formula, symmetry, functional, lowest optical phonon at the zone centre (negative if imaginary) [cm⁻¹], resistivity from phonons at 300 K (in the basal plane) [μΩ cm], resistivity from phonons at 300 K (along c) [μΩ cm], electron-phonon coupling constant λ, electrons' mean free path at 300 K [nm]
intermetallic NiZnAl4, I4_1/amd, PBEsol, 142.1, 6.352, 5.694, 0.294, 17.99